{"formula": "tetragonal CuZr2", "experiment": "a = 3.22, c = 11.183 Å (C11b)", "xc": "r2SCAN", "lattice constant a [Å]": 3.217, "lattice constant c [Å]": 11.20, "density [g/cm³]": 7.048, "mean distance to the nearest neighbour [Å]": 2.853}
{"formula": "Nb3Rh", "sg": "Pm-3n", "experiment": "a = 5.115 Å (A15)", "xc": "PBE", "lattice constant a [Å]": 5.163, "density [g/cm³]": 9.210, "mean distance to the nearest neighbour [Å]": 2.658}